First-principles data

Q: What does r2SCAN meta-GGA give for CaLu<sub>2</sub>ZrSeS<sub>5</sub> in No. 8?
A: The total (electronic + ionic) dielectric constant ε<sub>0</sub> for screening of a point charge is 15.3.